Simulation summary

Task: estimate the r2SCAN+rVV10 result for Hf0.5Zr0.5O2:Sc (6.25 cat%) in the monoclinic P21/c phase with compensating V_O on 1.56% of sites (in-plane lattice fixed to the polar phase's (001) plane at -2% biaxial strain, most stable orientation of this phase, one Hf15Zr15Sc2O63 special quasirandom structure).
Answer: mean Born charge of scandium 3.90 e, mean Born charge of hafnium 5.15 e, mean Born charge of zirconium 5.25 e and mean Born charge of oxygen -2.60 e